PBEsol+SOC predicts that the (100) surface of CaCo2P2 (P4/nmm) (3.8 Å film) has a work function of 3.69 eV.

HSE06 predicts that the (311) surface of Pd3Ag (Pm-3m) (10.6 Å film) has a work function of 4.74 eV.

MVS gives a film with its surfaces parallel to the (100) planes of intermetallic IrSn4 (about 13 Å thick, with germanium in place of the outermost tin) a work function of 4.63 eV.

r²SCAN gives a (010)-oriented surface of zirconium niobium carbide (Zr5NbC6) (C2/m) (film thickness 4.9 Å) a work function of 3.26 eV.

r2SCAN+D4 gives a (100)-oriented surface of intermetallic Mg2Au3Ag3 (Immm) (film thickness 9.6 Å) (remark: doubtful) a work function of 4.26 eV.

HSE06 predicts that the (110) surface of Y4ScSe4 (I4/m) (6.2 Å film) has a work function of 3.05 eV.

BEEF-vdW predicts that a (010)-oriented surface of lead tin telluride (Pb5SnTe6) (C2/m) (film thickness 6.8 Å) has a work function of 4.38 eV.

r2SCAN+D3(BJ) gives a freestanding sheet of niobium telluride (NbTe5) (Cmcm) (number of layers: 1) a work function of 4.18 eV.

v2-sregTM gives a (101)-oriented surface of intermetallic Zr5Ag (P4/mmm) (film thickness 6.1 Å) a work function of 3.56 eV.

PBEsol predicts that a (010)-oriented surface of intermetallic Mg4La2PtAg (Amm2) (film thickness 4.4 Å) has a work function of 3.18 eV.

r²SCAN gives a (100)-oriented surface of intermetallic CoGa2 (I4/mmm) (film thickness 5.9 Å) a work function of 4.58 eV.

HSE06 predicts that a (111)-oriented surface of lanthanum antimonide (La3Sb) (Pm-3m) (film thickness 8.5 Å) has a work function of 2.83 eV.

LDA gives a (11-20)-oriented surface of intermetallic PdAuNiSn2 (P3m1) (film thickness 4.4 Å) a work function of 4.72 eV.

WC gives a (001)-oriented surface of titanium tungsten silicide (TiWSi4) (C2/m) (film thickness 14.1 Å) a work function of 4.56 eV.

rVV10 predicts that a (11-20)-oriented surface of intermetallic InSn (P-6m2) (film thickness 9.7 Å) has a work function of 4.14 eV.

r²SCAN gives a (10-10)-oriented surface of intermetallic TiNb2Zn6 (P6/mmm) (film thickness 12.6 Å) a work function of 4.79 eV.

vdW-DF2 gives a (001)-oriented surface of intermetallic Pt5PdCu6 (P2/m) (film thickness 13.0 Å) a work function of 5.59 eV.

BEEF-vdW predicts that a (101) film of Pt4Ag (about 10 Å thick ({531} on the underlying cubic axes), with Rh for the outermost Pt) (remark: doubtful) has a work function of 4.99 eV.

HSE06 gives a film with its surfaces parallel to the (110) planes of intermetallic CaPdBi (about 7 Å thick, with lanthanum in place of the outermost calcium) a work function of 3.69 eV.

HSE06 predicts that a (100)-oriented surface of perovskite NaOsO3 (film thickness 10.7 Å) (remark: doubtful) has a work function of 5.34 eV.

PBEsol gives the (100) surface of CoAu2Zn5 (I4/mmm) (7.9 Å film) a work function of 4.48 eV.

vdW-DF-cx gives Sn substituting for Sb (site 2 of 2) in a sheet of Bi3InSb2Te9 (1 in 4) (remark: doubtful) a work function of 5.13 eV.

HSE12 gives a (11-20)-oriented surface of intermetallic Ti2Ru4PtAl3 (R3m) (film thickness 8.5 Å) a work function of 4.52 eV.

rVV10 predicts that a (111) film of Mn3Rh (about 8 Å thick, with Ir for the outermost Mn) has a work function of 5.33 eV.

PBEsol gives a (100)-oriented surface of lithium ozonide (Imm2) (film thickness 8.2 Å) a work function of 5.27 eV.

HSE06 gives the (110) surface of Sc3MnNi2 (P4/mmm) (4.4 Å film) a work function of 3.34 eV.

LDA gives a (101)-oriented surface of tungsten digermanide (I4/mmm) (film thickness 12.3 Å) a work function of 4.93 eV.

PBEsol gives a film with its surfaces parallel to the (001) planes of intermetallic Pt2Cu (about 11 Å thick, with palladium in place of the outermost platinum) a work function of 5.24 eV.

HSE06 gives a (110)-oriented surface of intermetallic V4WIr5 (P4/mmm) (film thickness 3.9 Å) a work function of 4.69 eV.

r2SCAN+SOC predicts that a (110)-oriented surface of intermetallic Ca5Zn4Ga (P4/mmm) (film thickness 10.2 Å) has a work function of 3.07 eV.

PBEsol gives a film with its surfaces parallel to the (110) planes of intermetallic Ta3MnRu2 (~9 Å thick) a work function of 4.68 eV.

PBEsol gives a (001)-oriented surface of PdTeI (P4_2/mmc) (film thickness 11.2 Å) a work function of 5.26 eV.